Calculated properties

Calculations on one He atom on free-standing monolayer h-BN with a triangular nine-atom hole (six B and three N) whose 9 rim atoms each carry one H (translocation transition state) with r²SCAN+rVV10 yield a mean in-plane displacement of the closest N atoms away from the guest (opening widening) of 0.01 angstrom.
Calculations on one H2 molecule on free-standing graphene with a 16-atom hole (four rings, fused as in pyrene) whose 10 rim atoms are replaced by O (at the transition state for passing through) with r²SCAN+rVV10 yield a guest-induced pore widening (mean lateral shift of the nearest atoms away from the guest) of 0.00 angstrom, a maximum atomic displacement in the sheet of 0.00 angstrom, an energy penalty for distortion of the host sheet of 0.00 eV and a net spin moment of 0.00 Bohr magnetons.